{"compound": "In-Zn-O in the amorphous phase (In:Zn at. ratio 5:1)", "system": "In atom (bonded to 4 O; 2.79 Å from the defect) at interstitial H (charge -1; as a hydroxyl; nearest metals In at 2.4 Å, In at 2.7 Å, In at 2.8 Å, In at 2.8 Å and Zn at 3.2 Å)", "method": "LAK on r²SCAN geometries", "remark": "such values missed their lab check, which had only other elements; a learned potential made the glass; it may ionize in a larger cell; metals trap two of the electrons, and in HSE06 such forms are almost never as stable as charge +1; includes a lasting rearrangement of the glass", "indium-115 quadrupolar coupling C_Q [MHz]": 414}
{"compound": "In-Ga-O in the amorphous phase (In:Ga at. ratio 2:1)", "system": "In atom (bonded to 5 O; 3.20 Å from the defect) at an O vacancy holding one H (charge +1; as H on metal; the missing O was bonded to 1 In and 2 Ga; nearest metals In at 1.6 Å, Ga at 1.9 Å, Ga at 3.2 Å, In at 3.2 Å and Ga at 3.3 Å)", "method": "LAK on r²SCAN geometries", "remark": "such values missed their lab check, which had only other elements; a learned potential made the glass; includes a lasting rearrangement of the glass", "indium-115 quadrupolar coupling C_Q [MHz]": -232}